Simulation summary

Task: estimate the r²SCAN+D3(BJ) result for NaZrO3 (space group C2/m) (remark: doubtful).
Answer: hole mass (harmonic mean over directions) 6.292 m_e